amorphous indium magnesium oxide (In:Mg = 5:1 in atomic ratio) with interstitial hydrogen, charge -1 (hydroxyl), O–In bond lengths 2.21, 2.29 and 2.50 Å, H to next O 2.2 Å | r²SCAN (remark: a learned potential made the glass; this method's wavenumbers just missed their lab check) | harmonic O–H stretch wavenumber 3662 cm⁻¹ | O–H distance 0.969 angstrom | Bader charge on H 0.56 e